First-principles data

WC gives Mn2FeSi in I4/mmm (remark: doubtful) a DOS within ~0.2 eV of E_F of 0.834 states/eV per atom, a DOS spin polarization near E_F of 86.67 % and a maximum site-projected spin moment of 2.261 Bohr magnetons.
HSE06+BSE predicts that SiO2 in P212121 (-1% biaxial strain in the (010) plane) has a binding energy of the first direct exciton of 1.256 eV and a n at 589 nm including e–h interaction of 1.565. Experiment gives unstrained SiO2 (amorphous, fused quartz) a refractive index of 1.46 (visible). Experiment gives unstrained SiO2 (α-quartz, P3121) an exciton binding energy of 0.6 eV (single crystal, approximate, absorption edge minus first exciton peak).
r²SCAN predicts that SrTiH4 in R-3m (at 6 GPa) has a lowest Γ-point phonon frequency excluding acoustic modes (imaginary reported as negative) of 135.9 cm-1.
PET-OMAD-S (machine-learned potential) gives Zr2V2C3 in R3m an average volume per atom of 12 Å³ per atom.